* N_O in amorphous In-Ga oxide (In:Ga = 1:1), charge -1, as a nitride ion, with N bonded to Ga at 1.88 Å, Ga at 1.91 Å, In at 2.09 Å, Ga at 2.28 Å: DFT (r2SCAN) (remark: a learned potential made the glass) ω_max of the defect (harmonic, host fixed) 695 cm-1, net Bader charge of that nitrogen atom -1.60 e